| compound | space group | system | theory | remark | result | measured |
|---|---|---|---|---|---|---|
| Ga₅AlAs₆ | Cm, #8 | -1.5% biaxial strain parallel to (001) | PBE | - | mean electron effective mass 0.03 m_e | - |
| Ruddlesden–Popper Sr3Ti2O7 | I4/mmm | -0.8% uniaxial strain along [110] | optB88-vdW | - | mean electron effective mass 0.63 m_e | - |
| HfSnO₄ | P-4m2, #115 | - | HSE06@PBE | - | calculated band gap 3.17 eV | - |
| Ba₂TiMnO₆ | P4/mmm, #123 | - | SevenNet-l3i5 (machine-learned potential) | not the ground state | lowest optical phonon at the zone centre (negative if imaginary) -194.5 cm⁻¹ | - |
| Y₃Sc₄AlN₈ | Pm, #6 | - | PBE0 | - | calculated smallest direct gap 2.004 eV | - |
| CuGeSSe | Pm, #6 | - | rev-vdW-DF2 | - | formation energy -0.20 eV/atom | - |
| Ni | I4/mmm | - | WC | - | highest zone-centre vibration of the computed cell 266.8 cm⁻¹; largest spin moment on one atom 0.067 μB | Ni (fcc, Fm-3m): ordered moment = 0.6 μB (for Ni, 0 K, neutron diffraction) |
| Ga2NP | P3m1 | on the lattice of Al2NP | PBEsol | - | lowest optical phonon at the zone centre (negative if imaginary) 85.13 cm⁻¹ | - |
| ZrTi3Nb2N6 | P4/mmm | +1.5% uniaxial strain along [100] | PET-MAD-S 1.6 (machine-learned potential) | - | energy relative to the unstrained cell 2.003 meV/atom; uniaxial stress, positive in tension 3.994 GPa | - |
| FeCo₆Pt₇ | P4/mmm, #123 | - | PBE | - | lattice constant a 2.700 Å; lattice constant c 26.14 Å; density 15.47 g/cm³; mean distance to the nearest neighbour 2.668 Å; shortest distance from Pt to its first shell of neighbours 2.664 Å; longest distance from Pt to its first shell of neighbours 2.700 Å | - |
| Mo2SSe3 | - | sheet, -1.6% biaxial strain in its plane | optB86b-vdW | doubtful | mean electron effective mass 0.65 m_e | - |
| HfZrCrN₃ | I4mm, #107 | - | MACE-MPA-0 (machine-learned potential) | - | formation energy -1.32 eV/atom | - |